Simulation summary

## orthorhombic Y₂GeNbN₅ [Cmc2₁]
r2SCAN + spin-orbit coupling results
remark: The undoped crystal's own electrons and holes change the coefficient by 10 μV/K or more up to 10¹⁸ per cm³ at 600 K and up to 10¹⁹ at 900 K, and the second set's often at heavier doping and lower temperature too. Those values, of which some even have their sign reversed, hang on the gap, and on giving electrons and holes the same relaxation time. r2SCAN usually makes a gap too narrow. HSE06 gives these bands a gap of 1.09 eV
thermoelectric power of the undoped crystal parallel to the a axis at 300 K: -649 μV K⁻¹
thermoelectric power of the undoped crystal parallel to the a axis at 600 K: -394 μV K⁻¹
thermoelectric power of the undoped crystal parallel to the a axis at 900 K: -308 μV K⁻¹
intrinsic Seebeck coefficient along the b axis at 300 K: -191 μV K⁻¹
intrinsic Seebeck coefficient along the b axis at 600 K: 26 μV K⁻¹
intrinsic Seebeck coefficient along the b axis at 900 K: 102 μV K⁻¹

## ScAl3 [R-3m]
r²SCAN results
Drude plasma energy: 4.2 eV
rms Fermi velocity: 0.64 ×10⁶ m/s
logarithmic average phonon frequency ω_log: 26 meV
Allen–Dynes root-mean-square phonon frequency ω2: 30 meV
product λ⟨ω²⟩ of electron-phonon coupling strength and mean-square phonon energy: 200 meV²
median phonon energy weighted by α²F(ω)/ω: 30 meV